DFT results

When AuCo2Zr3 (space group P4/mmm) is calculated with HSE06, the computed band gap is 0.00 eV.
When a two-dimensional (2D) nanosheet of ZrHf2S3Se3 (space group P31m) (3-layer stack) is calculated with r²SCAN+D3(BJ), the computed band gap is 1.00 eV.
We ran HSE06 on the (10-10) surface of FeCoSi (space group P-62m) (20.3 Å film) and found that its computed band gap is 0.00 eV.
We ran HSE06 on Co4Rh2Ni5 (space group P1) and found that its computed band gap is 0.00 eV.
When Mo2TaC2 (space group P4/mbm) is calculated with rSCAN, the computed band gap is 0.00 eV.
When a (001)-oriented Sn3Se4 surface (space group C2/m) (film 6.2 angstroms in thickness) is calculated with HSE06, the computed band gap is 1.60 eV.
We ran HSE06 on AgDyTe2 (space group P-421m) (remark: doubtful) and found that its computed band gap is 1.51 eV.
When PbCoLaGeSi (space group Imm2) is calculated with HSE06, the computed band gap is 0.00 eV.
We ran AM05 on the (100) surface of Sr2Ag2Ga (space group C2/c) (20.0 Å film) and found that its computed band gap is 0.00 eV.
We ran HSE06 on a (010)-oriented NiFeSe4 surface (space group P21/c) (film 11.6 angstroms in thickness) (remark: doubtful: the run may have ended in a false, metastable or unconverged electronic or spin state) and found that its computed band gap is 0.65 eV.
When a (11-20)-oriented AuCr4GeC2 surface (space group P-6m2) (film 4.3 angstroms in thickness) is calculated with PBEsol+DMFT, the computed band gap is 0.00 eV.
We ran r2SCAN on a (010)-oriented TiZr2N2 surface (space group C2/m) (film 6.9 angstroms in thickness) and found that its computed band gap is 0.00 eV.
When CrV2Ti2 (space group Fmmm) is calculated with HSE06, the computed band gap is 0.00 eV.
We ran mBEEF on a (110)-oriented TlLi surface (space group Pm-3m) (film 7.2 angstroms in thickness) and found that its computed band gap is 0.00 eV.
When Hg4MgSTe4 (space group Imm2) is calculated with mBEEF, the computed band gap is 0.00 eV.
We ran HSE06 on SnNaF2Br (space group P21/m) and found that its computed band gap is 4.22 eV.
When a (010)-oriented La6C2N surface (space group C2/m) (film 3.6 angstroms in thickness) is calculated with r2SCAN, the computed band gap is 0.00 eV.
When BaPd2InAl (space group P4/nmm) is calculated with WC, the computed band gap is 0.00 eV.
We ran HSE06 on a (110)-oriented Bi2Sn2Au3 surface (space group C2/m) (film 4.0 angstroms in thickness) and found that its computed band gap is 0.00 eV.
We ran r²SCAN+D3(BJ) on Cd4IBr7 (space group Pm) and found that its computed band gap is 2.76 eV.
When a (100) film of Ba3AuAg3 (about 11 Å thick (on the ordered crystal's own axes), with Zn for the outermost Ag) is calculated with HSE06, the computed band gap is 0.00 eV.
When the (0001) surface of Pt2In3 (space group P-3m1) (5.5 Å film) is calculated with r2SCAN, the computed band gap is 0.00 eV.
We ran PBEsol on PtSiS (space group Pca21) and found that its computed band gap is 1.24 eV.
When LaYSc8Ni10 (space group I4/mmm) is calculated with r2SCAN, the computed band gap is 0.00 eV.